First-principles data

harmonic transition-state theory on optB88-vdW//rev-vdW-DF2 gives OC(O)CFO* → OC(O)CO* + F* on Cu(111) (remark: the same calculation in rev-vdW-DF2 missed its lab check on barriers) a log10 k_f(200 °C) in s⁻¹ of 2.3, a log10 k_f(300 °C) in s⁻¹ of 4.1, a log10 k_f(400 °C) in s⁻¹ of 5.4 and a log10 of the backward rate constant in site⁻¹ s⁻¹ at 300 °C and unit coverages of 7.9.
r²SCAN+rVV10//rev-vdW-DF2 gives the reaction Ru(EtCp)(dmpd)* → Ru(CH3C(CH)CHC(CH2)CH3)(EtCp)* + H* on Ru(0001) precovered with 3.8 NH per nm² (1.59 nm² cell, dmpd: 2,4-dimethylpentadienyl) (remark: the same calculation in rev-vdW-DF2 missed its lab check on clean surfaces' barriers; any barrier to entering the layer is left out) a saddle-point energy with respect to the gaseous reactant of -0.65 eV.
DFT-HSE06 predicts that Co on Hf's site in monoclinic HfO2 (P21/c) (net spin 4 μB at charge -1 and 3 μB at charge -2) (remark: the host also self-traps holes; from an extrapolated curve; such barriers missed their lab check, and real ones can be far lower) has a classical hole-capture energy barrier from the crossing of the configuration-coordinate curves, initial charge -2 of 0.43 eV.
r²SCAN on HSE06 geometries gives Cu incorporated on the Zn sublattice (Cu_Zn) in wurtzite ZnO (P6_3mc) (charge +1, spin 1, about C1 symmetry, nucleus: Zn with 4 O at 1.95 to 2.04 Å, 3.21 Å from the atom with the most spin, mean of 3 alike) a C_Q(⁶⁷Zn) of 10.1 MHz and a spin density integrated over the atom's Voronoi cell of 0.006 electrons.
ωB97M-V//PBE0-D3(BJ) predicts that gaseous MoF2 has a ground-state spin multiplicity (2S+1) of 5.
rev-vdW-DF2 predicts that SiClI3(a) → SiI3(a) + Cl(a) on the Si-terminated (111) face of NiSi2 (remark: this method missed its lab check; a lower path, on which other bonds change too, may exist) has a transition-state energy relative to the adsorbed reactant of 0.72 eV and a saddle-point energy with respect to the gaseous reactant of 0.01 eV.
DFT-r2SCAN predicts that an O atom (bonded to 1 In, 1 Ga and 1 Zn at 1.81 to 2.09 Å) in In-Ga-Zn oxide (amorphous, 1:3:2 metal atomic ratio) (undefected host, quenched structure no. 7) (remark: such values missed their lab check; a learned potential made the glass) has a ¹⁷O quadrupolar coupling constant C_Q of 5.12 MHz and an EFG tensor asymmetry of 0.41.
r²SCAN-D4//PBE0-D3(BJ) predicts that the gas-phase reaction BaF2 → BaF + F (remark: not checked against measurements) has a bond dissociation energy at 298 K (as an enthalpy) of 589.9 kJ/mol.